crystal, case, method, remark, result
"reconstructed amorphous Al2O3 with OH, then OH replaced by F at 3.6 per nm²", "recoil ejection of AlF from the surface, Al at z_top − 2.39 Å (z_top = highest atom), AlF kicked as one unit along the outward normal with its shared ligands, bonded to the surface via 4 Al-O and 1 F-Al, A = 1.11 nm², T = 0 K, 28.56 eV recoil, single trajectory", r²SCAN molecular dynamics, a learned potential made the glass, vertical displacement of AlF at 42.89 fs 3.57 Å; vertical displacement of AlF at 51.81 fs 4.02 Å; vertical displacement of AlF at 63.55 fs 4.55 Å; vertical displacement of AlF at 74.8 fs 5.00 Å; vertical displacement of AlF at 87.94 fs 5.53 Å
"initially bare Al(110), then modified (added F: 6.7 per nm²)", "recoil ejection of AlF from the surface, kick along the outward normal to the group AlF as a whole with ligands that it shared with its neighbours, which has 7 Al-Al and 1 F-Al bonds to the surface and whose Al lies 3.85 Å below the highest atom, 0.90 nm² cell at 0 K, one trajectory after a recoil of 4.446 eV", r²SCAN molecular dynamics, -, vertical displacement of AlF at 13.79 fs 0.57 Å; vertical displacement of AlF at 26.03 fs 1.01 Å; vertical displacement of AlF at 47 fs 1.54 Å; vertical displacement of AlF at 79.69 fs 2.02 Å; vertical displacement of AlF at 128.72 fs 2.51 Å; vertical displacement of AlF at 171.22 fs 3.01 Å